Computed values

ScAu2Sn (space group Cmcm, #63) / r²SCAN / Sc 3d orbital occupancy per atom 1.8 / band center ε_3d − EF of occupied Sc states -2.72 eV / Au 5d orbital occupancy per atom 9.6 / band center ε_5d − EF of occupied Au states -5.39 eV / Sn 5s orbital occupancy per atom 1.6 / band center ε_5s − EF of occupied Sn states -7.55 eV